Relaxed structures from a DFT study of Li on Al's site in ScAl7N8 (Cm)

They can include metastable forms and reference structures, such as a clean host or a free molecule. Learned potentials proposed many of the starting structures, and made any amorphous part.

A periodic cell (Al55LiN64Sc8), relaxed in r2SCAN with forces of up to 0.22 eV/Å left:
128
Lattice="-10.0372 -6.3218 -0.0035 10.0372 -6.3218 0.0035 0.0141 -6.3218 10.9645" pbc="T T T"
Al 0.066 -9.509 0.044
N -3.047 -9.435 0.018
N 2.046 -6.322 0.022
Al 5.048 -6.322 0.019
N 7.006 -6.322 0.019
N -3.047 -3.209 0.018
Al 0.065 -3.135 0.043
N 2.062 -9.555 0.052
Sc -5.121 -9.217 0.081
Sc -5.121 -3.427 0.081
N 2.062 -3.089 0.053
Al -2.523 -11.017 0.941
Al -2.408 -7.898 0.944
Al 2.564 -7.898 0.941
N 4.467 -7.894 0.936
Al 7.514 -7.949 0.945
Al -2.408 -4.745 0.944
Al 2.564 -4.747 0.941
N 4.468 -4.75 0.935
Al 2.446 -11.213 0.97
N -0.627 -10.957 1
N -0.521 -8.042 1.009
Al -7.592 -7.753 0.967
N -0.521 -4.601 1.009
N -0.626 -1.687 1
N -5.706 -7.173 1.115
N -5.706 -5.471 1.114
Al -4.99 -11.059 2.717
Al 5.047 -7.907 2.72
N -3.09 -11.066 2.76
N 1.901 -11.08 2.781
Al -0.012 -11.05 2.761
N -8.136 -7.886 2.778
N -3.078 -7.868 2.752
Al 0.064 -7.93 2.757
N 1.969 -7.927 2.761
N 6.947 -7.9 2.764
Al 10.025 -7.915 2.765
Al -4.972 -7.763 2.83
Al -4.971 -4.881 2.83
N -3.077 -4.776 2.752
Al 0.064 -4.714 2.757
N 1.969 -4.717 2.761
N 4.404 -6.322 3.504
Al -7.461 -9.459 3.644
Al -2.514 -9.472 3.64
N -0.633 -9.475 3.556
Al 2.576 -9.507 3.648
N 4.495 -9.54 3.601
Al 7.524 -9.494 3.644
N -5.542 -9.427 3.597
Al 2.521 -6.322 3.637
N -0.633 -3.168 3.555
Al -2.463 -12.644 3.657
N -0.549 -12.643 3.68
Al 2.484 -12.644 3.719
N -5.663 -6.322 3.746
Al -2.405 -6.322 3.672
N -0.493 -6.322 3.661
N -2.96 -12.644 5.481
Al 0.016 -12.643 5.534
N -7.956 -9.471 5.467
Al -4.981 -9.457 5.491
N -3.034 -9.471 5.489
Sc 0.01 -9.483 5.48
N 2.082 -9.494 5.471
Al 5.056 -9.508 5.494
N 7.004 -9.495 5.492
N -2.918 -6.322 5.495
Al 0.05 -6.322 5.519
N 2.007 -6.322 5.494
Sc 5.002 -6.322 5.467
Sc 0.01 -3.161 5.48
N 1.963 -12.643 5.554
Sc 5.057 -12.643 5.628
Al -2.466 -14.216 6.422
Al -2.466 -11.071 6.422
Al 7.589 -11.069 6.442
Al -7.471 -11.041 6.418
N -5.59 -10.939 6.42
N 4.448 -8.026 6.424
Al -2.448 -7.897 6.439
Al 2.567 -7.924 6.422
Al 2.558 -14.245 6.453
N -0.582 -14.147 6.473
N -0.582 -11.14 6.473
Al 2.558 -11.042 6.453
N 4.435 -10.944 6.526
N -5.602 -8.021 6.521
N -0.57 -7.814 6.471
N -0.569 -4.829 6.471
Al -4.977 -14.213 8.191
N -3.06 -14.236 8.227
Al 0.057 -14.224 8.23
Al -10.003 -11.077 8.23
N -8.103 -11.063 8.219
Al -4.977 -11.075 8.19
N -3.06 -11.052 8.227
Al 0.058 -11.064 8.23
N -3.078 -7.93 8.248
Al 0.035 -7.888 8.234
N 1.935 -7.903 8.223
N 1.966 -14.235 8.268
N 1.966 -11.053 8.268
Al 5.055 -11.017 8.29
N 6.96 -11.036 8.251
Al -4.982 -7.949 8.287
N -5.589 -12.644 8.939
N -0.547 -12.644 8.972
N -0.652 -6.322 8.99
Al 2.538 -15.835 9.133
Al -7.441 -12.644 9.105
Al -2.429 -12.644 9.093
Al 7.51 -12.644 9.112
N -5.601 -9.526 9.101
Al 2.539 -9.453 9.134
N 4.437 -9.44 9.105
Al -2.455 -15.786 9.162
N -0.518 -15.807 9.174
Al 2.574 -12.644 9.165
N 4.499 -12.644 9.152
Al -2.455 -9.501 9.162
N -0.518 -9.48 9.174
Li -4.666 -12.644 10.678
N -8.125 -12.644 10.892
Sc 9.9 -12.643 10.948
N -2.667 -12.644 10.952
Sc -0.095 -12.644 10.959

A periodic cell (Al55LiN64Sc8, charge +2, atomic moments summing to 1.3 μB), relaxed in r2SCAN with forces of up to 0.26 eV/Å left:
128
Lattice="-10.0372 -6.3218 -0.0035 10.0372 -6.3218 0.0035 0.0141 -6.3218 10.9645" pbc="T T T"
Al 0.034 -9.471 0.018
N 2.047 -9.524 0.041
N -3.041 -9.439 0.024
N 2.065 -6.323 0.016
Al 5.074 -6.322 0.013
N 7.062 -6.322 0.016
N -3.038 -3.204 0.025
Al 0.031 -3.176 0.016
N 2.043 -3.124 0.04
Sc -5.115 -9.261 0.088
Sc -5.113 -3.379 0.088
Al -2.499 -11.011 0.948
Al -2.401 -7.892 0.938
Al 2.573 -7.879 0.947
N 4.482 -7.885 0.932
Al -2.402 -4.753 0.938
Al 2.573 -4.766 0.946
N 4.481 -4.757 0.93
Al 2.171 -11.141 0.955
N -0.564 -10.943 1.003
N -0.528 -8.027 1.011
Al 7.54 -7.954 0.952
Al -7.888 -7.831 0.95
N -0.528 -4.618 1.011
N -0.558 -1.699 1.002
N -5.639 -6.951 1.149
N -5.643 -5.669 1.148
Al -4.97 -11.072 2.717
N -3.076 -7.871 2.75
Al 5.068 -7.892 2.722
N -3.071 -11.067 2.757
N 1.919 -11.076 2.787
Al -0.022 -11.048 2.791
N -8.119 -7.89 2.784
Al 0.071 -7.926 2.759
N 1.977 -7.926 2.757
N 6.967 -7.898 2.761
Al 10.013 -7.917 2.798
N -3.075 -4.773 2.751
Al 0.07 -4.718 2.759
N 1.976 -4.718 2.757
Al -4.919 -7.803 2.97
Al -4.919 -4.839 2.969
N 4.413 -6.321 3.503
N -0.626 -9.469 3.557
N 4.5 -9.521 3.608
N -5.538 -9.443 3.603
Al 2.527 -6.322 3.64
N -0.627 -3.175 3.557
Al -2.457 -12.643 3.67
N -0.54 -12.643 3.687
Al 2.478 -12.644 3.734
Al -7.458 -9.478 3.656
Al -2.5 -9.484 3.652
Al 2.58 -9.488 3.659
Al 7.537 -9.482 3.656
N -5.662 -6.321 3.745
Al -2.387 -6.322 3.681
N -0.489 -6.322 3.66
N -2.961 -12.644 5.484
Al 0.018 -12.644 5.547
Sc -10.023 -9.483 5.483
N -7.952 -9.474 5.469
Al -4.974 -9.472 5.525
N -3.037 -9.473 5.489
Sc 0.014 -9.483 5.486
N 2.086 -9.492 5.472
Al 5.063 -9.492 5.529
N 7.001 -9.493 5.493
N -2.93 -6.322 5.489
Al 0.056 -6.322 5.518
N 2.015 -6.322 5.493
Sc 5.003 -6.322 5.476
N 1.967 -12.644 5.555
Sc 5.047 -12.643 5.666
Al -2.466 -14.213 6.426
Al -2.466 -11.075 6.426
Al 7.592 -11.068 6.439
Al -7.473 -11.044 6.42
N -5.593 -10.949 6.441
N 4.445 -8.016 6.445
Al -2.446 -7.898 6.436
Al 2.564 -7.922 6.424
Al 2.556 -14.248 6.455
N -0.583 -14.146 6.476
N -0.583 -11.142 6.476
Al 2.556 -11.039 6.455
N 4.433 -10.936 6.533
N -5.604 -8.029 6.529
N -0.57 -7.814 6.461
N -0.57 -4.83 6.461
Al -4.975 -14.211 8.202
N -3.063 -14.229 8.234
Al 0.06 -14.221 8.228
Al -10.006 -11.073 8.217
N -8.105 -11.064 8.225
Al -4.976 -11.077 8.202
N -3.063 -11.059 8.233
Al 0.06 -11.067 8.227
N 6.957 -11.033 8.247
N -3.08 -7.934 8.243
Al 0.031 -7.894 8.22
N 1.932 -7.904 8.228
N 1.97 -14.233 8.268
N 1.97 -11.056 8.268
Al 5.058 -11.015 8.294
Al -4.979 -7.951 8.291
N -5.605 -12.644 8.978
N -0.538 -12.644 8.983
N -0.653 -6.322 8.963
Al 2.538 -15.829 9.12
Al -7.458 -12.645 9.098
Al -2.408 -12.644 9.089
Al 7.508 -12.644 9.087
N -5.599 -9.524 9.121
Al 2.537 -9.46 9.12
N 4.437 -9.443 9.125
Al -2.46 -15.785 9.153
N -0.526 -15.806 9.166
Al 2.588 -12.644 9.157
N 4.516 -12.644 9.156
Al -2.461 -9.504 9.152
N -0.526 -9.483 9.165
Li -4.574 -12.638 10.552
N -8.134 -12.645 10.909
Sc 9.828 -12.641 10.916
N -2.706 -12.644 10.952
Sc -0.055 -12.645 10.958

A periodic cell (Al55LiN64Sc8, charge +4), relaxed in r2SCAN with forces of up to 0.13 eV/Å left:
128
Lattice="-10.0372 -6.3218 -0.0035 10.0372 -6.3218 0.0035 0.0141 -6.3218 10.9645" pbc="T T T"
N -3.039 -9.449 0.01
N 2.057 -6.3 0.002
Al 5.096 -6.311 0.002
N 7.125 -6.315 0.022
N -2.956 -3.161 0.012
N 2.026 -3.178 0.007
Sc -5.116 -9.323 0.064
Sc -5.052 -3.273 0.061
N -7.774 -6.308 0.175
N -6.412 -6.285 0.574
Al -2.473 -10.998 0.946
Al -2.433 -7.892 0.93
Al 7.584 -7.927 0.938
Al 2.566 -7.829 0.939
N 4.483 -7.844 0.937
Al 2.579 -4.779 0.946
N 4.491 -4.773 0.939
Al -2.411 -4.748 0.932
N -0.509 -10.929 0.993
Al -8.27 -8.023 1.036
N -0.574 -8 1.014
N -6.023 -5.134 1.015
N -0.548 -4.625 0.999
N -0.275 -1.662 0.972
Al 2.139 -10.846 1.065
N -3.052 -11.079 2.748
N -3.087 -7.895 2.74
N 1.966 -7.919 2.75
Al 5.081 -7.895 2.722
N 7.007 -7.897 2.733
N -3.104 -4.773 2.716
Al 5.084 -4.781 2.727
Al 0.062 -4.726 2.749
Al -0.044 -11.038 2.821
N -8.137 -7.931 2.845
Al 0.054 -7.916 2.755
N 1.971 -4.726 2.753
Al -0.044 -14.242 2.876
N 1.873 -11.039 2.856
Al -4.952 -4.827 2.855
Al -4.857 -7.916 3.137
N -5.675 -6.366 3.546
N 4.42 -6.339 3.51
N -0.65 -3.19 3.547
N -0.635 -9.457 3.56
N 4.5 -9.529 3.6
Al 7.519 -9.499 3.643
Al 2.528 -6.326 3.643
Al 2.462 -12.652 3.697
Al -2.461 -12.645 3.68
N -0.548 -12.638 3.693
Al -7.465 -9.511 3.691
N -5.545 -9.516 3.659
Al -2.489 -9.507 3.657
Al 2.578 -9.457 3.694
Al -2.409 -6.309 3.663
N -0.511 -6.317 3.653
N -2.97 -12.646 5.484
Al 0.035 -12.642 5.545
N 2 -12.642 5.529
N -7.97 -9.486 5.493
N -3.039 -9.483 5.488
Sc 0.002 -9.475 5.49
N 2.074 -9.48 5.491
Al 5.068 -9.494 5.514
N 7 -9.491 5.48
N -2.986 -6.324 5.46
Al 0.048 -6.323 5.507
N 2.009 -6.321 5.501
Sc 4.999 -6.325 5.485
Sc -0.008 -3.174 5.487
Sc 4.982 -12.623 5.572
Al -4.967 -9.498 5.57
Al -2.461 -14.214 6.417
Al 2.552 -14.247 6.447
Al -2.459 -11.084 6.425
Al 7.565 -11.077 6.422
Al -7.486 -11.043 6.423
Al 2.553 -11.036 6.447
N 4.439 -8.023 6.448
Al -2.469 -7.888 6.417
Al 2.563 -7.925 6.415
N -0.576 -14.142 6.462
N -0.578 -11.149 6.464
N -5.611 -10.963 6.476
N 4.435 -10.945 6.511
N -5.595 -8.006 6.498
N -0.589 -7.802 6.457
N -0.591 -4.842 6.457
Al -4.952 -14.241 8.193
N -3.061 -14.234 8.223
Al 0.049 -14.21 8.215
N 1.962 -14.217 8.249
Al -4.959 -11.056 8.216
N -3.063 -11.053 8.233
Al 0.057 -11.086 8.21
N 6.964 -11.046 8.239
N -3.072 -7.922 8.232
Al 0.019 -7.896 8.203
N 1.927 -7.902 8.246
Al 0.009 -4.735 8.204
N -8.117 -11.068 8.262
N 1.965 -11.064 8.252
Al 5.067 -11.036 8.269
Al -4.974 -7.928 8.266
Al -7.389 -12.653 8.939
N -5.569 -12.66 8.982
N -0.564 -12.645 8.994
N -0.624 -6.319 8.986
Al -2.467 -15.79 9.13
N -0.543 -15.801 9.142
Al 2.527 -15.791 9.122
Al -2.439 -12.647 9.092
Al 2.59 -12.64 9.146
Al 7.525 -12.645 9.082
N -5.608 -9.503 9.109
Al -2.446 -9.492 9.119
N -0.525 -9.488 9.121
Al 2.542 -9.485 9.108
N 4.439 -9.464 9.107
N 4.524 -12.642 9.156
Li -4.635 -12.595 10.635
Al 0.001 -15.729 10.95
Sc 9.934 -12.561 10.88
Al 0.018 -9.57 10.906
N 1.955 -15.72 10.96
N -2.788 -12.64 10.961
Sc -0.043 -12.646 10.954

A periodic cell (Al55LiN64Sc8, charge -1, atomic moments summing to 0.7 μB), relaxed in r2SCAN:
128
Lattice="-10.0372 -6.3218 -0.0035 10.0372 -6.3218 0.0035 0.0141 -6.3218 10.9645" pbc="T T T"
N -2.976 -9.474 0.002
Al 0.039 -9.496 0.03
N 1.989 -9.501 0.014
Sc -5.054 -9.397 0.004
N -2.745 -6.323 0.008
N 2.011 -6.322 0.003
Al 5.036 -6.322 0.025
N 6.993 -6.322 0.016
Sc -5.054 -3.247 0.005
N -2.976 -3.17 0.002
Al 0.038 -3.148 0.03
N 1.989 -3.143 0.014
Al -2.488 -11.041 0.939
Al -2.442 -7.907 0.941
Al 2.532 -7.887 0.933
Al 7.549 -7.925 0.942
Al 2.532 -4.757 0.933
Al -2.442 -4.738 0.941
Al 2.518 -11.11 0.954
N -0.601 -10.975 0.989
N -0.55 -8.037 1.01
Al -7.521 -7.856 0.951
N 4.429 -7.832 0.967
N 4.43 -4.811 0.967
N -0.551 -4.606 1.01
N -0.601 -1.668 0.989
N -5.664 -7.788 1.074
N -5.663 -4.858 1.072
Al 5.038 -7.894 2.735
Al 5.038 -4.751 2.735
N -3.09 -11.074 2.753
N 1.909 -11.059 2.771
Al 0.009 -11.049 2.752
N -8.128 -7.907 2.768
Al -4.977 -7.86 2.78
N -3.073 -7.883 2.761
Al 0.046 -7.93 2.753
N 1.952 -7.922 2.761
N 6.948 -7.892 2.757
Al -4.977 -4.784 2.778
N -3.073 -4.761 2.761
Al 0.046 -4.714 2.753
N 1.952 -4.722 2.762
Al 0.009 -1.594 2.752
N 4.396 -6.322 3.532
Al -2.514 -9.48 3.639
N -0.633 -9.485 3.552
Al 7.523 -9.486 3.642
N -5.653 -6.322 3.597
Al 2.513 -6.322 3.64
N -0.633 -3.159 3.552
Al -2.457 -12.644 3.655
N -0.544 -12.643 3.667
Al 2.498 -12.643 3.657
Al -7.456 -9.471 3.651
N -5.539 -9.475 3.659
Al 2.582 -9.494 3.654
N 4.499 -9.491 3.663
Al -2.424 -6.322 3.657
N -0.507 -6.322 3.662
N -2.959 -12.644 5.48
Al 0.027 -12.643 5.511
N 1.979 -12.644 5.51
Sc 5.029 -12.643 5.517
N -7.968 -9.478 5.474
Al -4.979 -9.471 5.502
N -3.028 -9.476 5.494
Sc 0.001 -9.48 5.479
N 2.069 -9.487 5.477
Al 5.058 -9.493 5.505
N 7.009 -9.489 5.498
N -2.938 -6.322 5.482
Al 0.042 -6.322 5.513
N 1.997 -6.322 5.499
Sc 5.001 -6.322 5.484
Sc 0.001 -3.163 5.479
Al -2.467 -14.211 6.425
Al 2.555 -14.24 6.431
Al -2.467 -11.076 6.425
Al 7.577 -11.077 6.434
Al -7.475 -11.043 6.426
Al 2.555 -11.047 6.431
N -5.596 -10.945 6.436
N 4.441 -8.02 6.439
Al -2.46 -7.888 6.43
Al 2.563 -7.922 6.43
N -0.582 -14.137 6.46
N -0.582 -11.15 6.46
N 4.437 -10.968 6.482
N -5.6 -7.996 6.478
N -0.58 -7.808 6.47
N -0.58 -4.836 6.47
Al -4.987 -14.218 8.206
N -3.067 -14.242 8.228
Al 0.043 -14.212 8.221
N 1.949 -14.219 8.239
N -8.107 -11.071 8.227
Al -4.986 -11.069 8.207
Al 0.043 -11.075 8.221
N 1.949 -11.069 8.238
N -3.067 -11.046 8.228
Al 5.046 -11.038 8.246
N 6.956 -11.048 8.242
Al -4.991 -7.928 8.243
N -3.081 -7.918 8.239
Al 0.034 -7.884 8.23
N 1.93 -7.895 8.23
Al 0.034 -4.76 8.23
N -5.569 -12.644 8.966
N -0.587 -12.644 8.974
N -5.635 -9.495 9.026
N 4.402 -9.471 9.03
N -0.638 -6.322 9.014
Al -2.442 -15.796 9.144
N -0.52 -15.806 9.148
Al 2.517 -15.816 9.12
Al -7.414 -12.644 9.123
Al -2.484 -12.644 9.121
N 4.488 -12.644 9.146
Al 7.521 -12.644 9.122
Al -2.442 -9.492 9.144
N -0.52 -9.481 9.148
Al 2.517 -9.472 9.12
Al 2.56 -12.644 9.153
N -8.001 -12.644 10.941
Li -4.851 -12.643 10.866
Sc -0.122 -12.644 10.958
Sc 10.014 -12.644 10.953

A periodic cell (Al55LiN64Sc8, charge +1, atomic moments summing to 0.7 μB), relaxed in r2SCAN:
128
Lattice="-10.0372 -6.3218 -0.0035 10.0372 -6.3218 0.0035 0.0141 -6.3218 10.9645" pbc="T T T"
Al 0.036 -9.5 0.043
N -3.078 -9.434 0.032
N -2.734 -6.322 0.003
Sc -0.117 -6.322 0.003
N 2.026 -6.322 0.026
Al 5.04 -6.322 0.021
N 7.001 -6.322 0.026
N -3.077 -3.209 0.031
Al 0.035 -3.143 0.043
N 2.043 -9.546 0.055
Sc -5.154 -9.257 0.102
Sc -5.153 -3.387 0.101
N 2.043 -3.097 0.056
Al 2.539 -7.888 0.95
N 4.448 -7.884 0.943
Al -7.699 -7.767 0.948
N 4.448 -4.76 0.943
Al 2.339 -11.199 0.95
Al -2.538 -11.015 0.953
N -0.635 -10.951 1.008
N -0.544 -8.038 1.016
Al 7.499 -7.951 0.957
Al -2.423 -7.901 0.954
Al 2.539 -4.756 0.951
Al -2.423 -4.743 0.955
N -0.543 -4.605 1.016
N -0.635 -1.692 1.008
N -5.791 -7.035 1.206
N -5.791 -5.607 1.205
Al 5.036 -7.9 2.732
Al 5.036 -4.744 2.732
N -3.104 -11.068 2.768
Al -0.029 -11.051 2.772
N 1.902 -11.082 2.779
N -8.136 -7.884 2.776
N -3.09 -7.869 2.762
Al 0.046 -7.929 2.766
N 1.951 -7.927 2.765
N 6.933 -7.897 2.772
Al 10.008 -7.915 2.776
N -3.09 -4.775 2.762
Al 0.046 -4.714 2.766
N 1.951 -4.717 2.766
Al -4.96 -7.773 2.905
Al -4.96 -4.871 2.904
N 4.385 -6.322 3.509
N -0.645 -9.477 3.562
N 4.479 -9.535 3.608
N -5.558 -9.431 3.604
Al 2.501 -6.322 3.645
N -0.645 -3.166 3.563
Al -2.475 -12.643 3.669
N -0.559 -12.643 3.687
Al 2.469 -12.644 3.737
Al -7.478 -9.466 3.652
Al -2.524 -9.48 3.654
Al 2.559 -9.5 3.655
Al 7.513 -9.486 3.658
Al -2.413 -6.322 3.689
N -0.509 -6.322 3.668
N -5.671 -6.322 3.782
N -2.978 -12.644 5.489
Al -0.004 -12.643 5.547
N -7.972 -9.47 5.471
Al -4.998 -9.464 5.513
N -3.054 -9.473 5.497
Sc -0.007 -9.485 5.49
N 2.066 -9.495 5.474
Al 5.039 -9.501 5.516
N 6.983 -9.492 5.501
Sc 10.03 -9.481 5.494
N -2.938 -6.322 5.505
Al 0.032 -6.322 5.527
N 1.988 -6.322 5.499
Sc 4.984 -6.322 5.476
N 1.944 -12.643 5.562
Sc 5.042 -12.643 5.672
Al -2.486 -14.214 6.433
Al -2.486 -11.073 6.433
Al -7.492 -11.042 6.422
N -5.61 -10.947 6.441
N 4.427 -8.018 6.444
Al -2.465 -7.9 6.447
Al 2.545 -7.924 6.426
Al 2.537 -14.246 6.461
N -0.603 -14.145 6.483
N -0.603 -11.141 6.483
Al 7.572 -11.066 6.45
Al 2.537 -11.041 6.461
N 4.413 -10.935 6.541
N -5.624 -8.029 6.537
N -0.589 -7.816 6.474
N -0.589 -4.827 6.474
Al -4.997 -14.212 8.209
N -3.083 -14.232 8.241
Al 0.035 -14.222 8.238
N -8.124 -11.06 8.224
Al -4.997 -11.075 8.209
N -3.083 -11.055 8.24
Al 0.035 -11.065 8.238
Al 0.011 -7.89 8.236
N 1.913 -7.906 8.228
Al 0.011 -4.753 8.235
N 1.944 -14.234 8.275
N 1.944 -11.054 8.275
Al 5.034 -11.014 8.302
N 6.936 -11.033 8.258
Al -5.003 -7.951 8.299
N -3.101 -7.933 8.255
N -5.618 -12.644 8.983
N -0.57 -12.644 8.988
N -0.677 -6.322 8.983
Al 2.516 -15.831 9.133
Al -7.478 -12.644 9.101
Al -2.446 -12.644 9.101
Al 7.488 -12.644 9.108
N -5.621 -9.525 9.124
Al 2.516 -9.457 9.134
N 4.416 -9.441 9.128
Al -2.48 -15.786 9.169
N -0.542 -15.807 9.181
Al 2.555 -12.644 9.168
N 4.482 -12.644 9.162
Al -2.48 -9.502 9.169
N -0.542 -9.48 9.182
Li -4.655 -12.644 10.645
N -8.173 -12.644 10.883
Sc 9.842 -12.643 10.941

A periodic cell (Al55LiN64Sc8, charge +3, atomic moments summing to 0.6 μB), relaxed in r2SCAN:
128
Lattice="-10.0372 -6.3218 -0.0035 10.0372 -6.3218 0.0035 0.0141 -6.3218 10.9645" pbc="T T T"
N 2.017 -9.487 0.023
N -3.022 -9.444 0.033
N 2.055 -6.322 0.017
Al 5.1 -6.322 0.016
N 7.144 -6.322 0.03
N -3.023 -3.2 0.033
N 2.017 -3.157 0.024
Sc -5.124 -9.283 0.088
Sc -5.125 -3.359 0.089
Al 1.795 -11.079 0.947
Al -8.241 -7.886 0.943
Al -2.392 -7.893 0.946
Al 2.568 -7.87 0.944
N 4.493 -7.875 0.937
Al -2.392 -4.751 0.946
Al 2.568 -4.773 0.944
N 4.493 -4.767 0.936
Al -2.461 -10.992 0.958
N -0.408 -10.934 1.005
N -0.536 -8.018 1.025
Al 7.576 -7.973 0.962
N -0.537 -4.625 1.025
N -0.408 -1.71 1.004
N -5.394 -6.912 1.153
N -5.389 -5.722 1.157
Al -4.957 -11.079 2.723
Al 5.081 -7.886 2.727
N -3.042 -11.067 2.751
N 1.921 -11.067 2.796
N -8.117 -7.898 2.793
N -3.077 -7.869 2.753
Al 0.08 -7.921 2.764
N 1.983 -7.92 2.757
N 6.996 -7.899 2.755
N -3.076 -4.775 2.754
Al 0.08 -4.723 2.764
N 1.983 -4.724 2.757
Al -0.025 -14.245 2.856
Al -0.026 -11.044 2.857
Al 5.142 -11.131 3.07
Al -4.896 -7.834 3.067
N 4.431 -6.322 3.507
N -5.534 -9.466 3.628
N -0.632 -9.459 3.568
N 4.503 -9.5 3.631
Al 2.538 -6.322 3.646
N -0.632 -3.185 3.568
Al -2.461 -12.644 3.686
N -0.549 -12.644 3.703
Al 2.478 -12.643 3.718
Al -7.458 -9.486 3.659
Al -2.497 -9.484 3.666
Al 2.579 -9.479 3.662
Al 7.541 -9.482 3.67
N -5.662 -6.322 3.742
Al -2.375 -6.322 3.69
N -0.486 -6.322 3.661
N -2.966 -12.644 5.491
N 1.975 -12.643 5.548
Sc -10.016 -9.488 5.494
N -7.947 -9.476 5.473
Al -4.977 -9.486 5.546
N -3.042 -9.477 5.493
Sc 0.021 -9.478 5.497
N 2.09 -9.489 5.476
Al 5.06 -9.48 5.55
N 6.995 -9.489 5.497
N -2.942 -6.322 5.487
Al 0.063 -6.322 5.515
N 2.017 -6.322 5.498
Sc 4.997 -6.322 5.484
Al 0.027 -12.644 5.561
Sc 5.036 -12.644 5.683
Al -2.468 -14.212 6.431
Al -2.468 -11.075 6.431
Al 7.587 -11.066 6.436
Al -7.475 -11.047 6.429
Al -2.45 -7.9 6.432
Al 2.563 -7.919 6.433
Al 2.557 -14.249 6.455
N -0.584 -14.147 6.474
N -0.584 -11.141 6.474
N -5.597 -10.955 6.454
Al 2.557 -11.038 6.455
N 4.434 -10.932 6.539
N -5.603 -8.033 6.535
N 4.441 -8.01 6.458
N -0.576 -7.81 6.455
N -0.576 -4.834 6.455
Al -4.987 -14.207 8.209
N -3.072 -14.222 8.241
Al 0.071 -14.218 8.217
Al -10.007 -11.065 8.203
N -8.112 -11.062 8.233
Al -4.987 -11.081 8.208
N -3.072 -11.067 8.24
Al 0.072 -11.07 8.216
N 6.95 -11.03 8.244
N -3.087 -7.937 8.241
Al 0.03 -7.902 8.206
N 1.925 -7.905 8.237
N 1.975 -14.23 8.264
N 1.975 -11.058 8.264
Al 5.053 -11.015 8.297
Al -4.985 -7.952 8.294
N -0.659 -6.322 8.927
N -5.624 -12.644 8.985
N -0.519 -12.644 8.974
Al -2.47 -15.781 9.146
Al 2.533 -15.826 9.12
Al -7.473 -12.644 9.123
Al -2.377 -12.644 9.068
Al 7.505 -12.644 9.057
N -5.601 -9.522 9.128
Al -2.471 -9.507 9.145
Al 2.533 -9.463 9.121
N 4.436 -9.445 9.131
N -0.541 -15.798 9.151
Al 2.587 -12.644 9.164
N 4.528 -12.644 9.167
N -0.542 -9.49 9.151
Li -4.489 -12.639 10.438
Al 0.035 -15.723 10.941
N -8.149 -12.643 10.937
N -2.66 -12.644 10.943
Sc 9.765 -12.644 10.865
Al 0.035 -9.564 10.941
Sc -0.076 -12.644 10.959

A periodic cell (Al27LiN32Sc4, charge +2, atomic moments summing to 1.4 μB), relaxed in r2SCAN with forces of up to 0.71 eV/Å left:
64
Lattice="-5.0116 6.3218 5.4805 5.0116 6.3218 -5.4805 -5.0257 6.3218 -5.484" pbc="T T T"
Al 0.007 11.022 -8.075
N -0.642 9.446 -7.366
Al -2.496 9.417 -7.277
N -0.544 12.619 -7.269
Al -2.435 12.671 -7.276
Al -2.531 15.775 -7.31
N -3.103 6.315 -5.461
Sc 4.764 6.395 -5.501
N -3.042 9.481 -5.455
N 2.072 9.466 -5.453
N -2.972 12.645 -5.464
Al -5.02 15.722 -5.473
N -3.046 15.782 -5.456
N 2.421 6.314 -5.42
Sc -0.019 9.43 -5.407
Al -4.955 9.467 -5.402
Sc -5.046 12.663 -5.418
Li 0.526 6.537 -4.997
Al -2.482 7.845 -4.508
Al 2.628 7.961 -4.477
N -5.617 10.964 -4.495
Al -2.453 11.07 -4.535
N -0.585 11.174 -4.497
Al -2.45 14.207 -4.529
N -0.65 7.852 -4.398
N -5.548 8.058 -4.405
N -5.659 14.312 -4.449
N -5.379 17.244 -4.438
Al -4.948 10.874 -2.796
N -3.084 4.7 -2.667
N 1.976 4.727 -2.73
Al -4.948 7.861 -2.673
N -3.07 7.885 -2.673
Al 0.006 7.892 -2.712
N 1.925 7.874 -2.702
N -3.085 11.033 -2.713
Al 0.014 11.046 -2.743
N -3.092 14.207 -2.705
Al -4.973 14.297 -2.736
Al 0.185 4.714 -2.335
N -0.579 12.652 -2.027
N -0.606 6.267 -1.928
N -5.637 9.405 -1.887
N -5.682 12.57 -1.886
Al -2.455 3.132 -1.784
N -0.529 3.124 -1.802
Al -2.507 6.3 -1.817
Al -2.458 9.461 -1.798
N -0.548 9.475 -1.777
Al -7.704 12.616 -1.8
Al -2.46 12.619 -1.841
N -5.394 11.849 -0.823
N -3.028 6.32 0.034
Al -4.981 6.353 0.049
N -2.996 9.522 0.039
Sc -5.094 9.708 0.002
N -5.577 7.931 0.936
Al -2.485 4.721 0.956
Al -2.522 7.917 0.955
Al -2.322 11.018 0.964
Al -8.24 11.067 0.958
Al -4.978 7.895 2.7
N -3.089 4.707 2.769
N -3.089 7.884 2.767
